{"formula": "Ni9O10", "sg": "P-1", "xc": "Boltzmann equation in r²SCAN+U", "remark": "without scattering by spins", "κL,max/κL,min at room temperature from the r²SCAN+U phonon BTE": 1.28, "lattice thermal conductivity along the least conductive direction at room temperature (BTE, r2SCAN+U) [W/m-K]": 10.48, "average lattice thermal conductivity at room temperature (r2SCAN+U) [W/m-K]": 12.2}